Simulation summary

Compound, Space group, Method, Result
Sr3Cu2Si3, Cmcm, r²SCAN, "ħω_p 2.54 eV; √⟨v_F²⟩ 3.38 ×10⁵ m/s; figure of merit ρ_0λ 28.6 ×10⁻¹⁶ Ω m²; ω_p,min 1.33 eV; maximum plasma frequency 3.78 eV; figure of merit ρλ along the optimal transport axis 15.0 ×10⁻¹⁶ Ω m²"
La3YP4, Cmmm, r2SCAN+rVV10, reflection dip wavelength λ_dip 490 nm; reflectance at the dip 30 %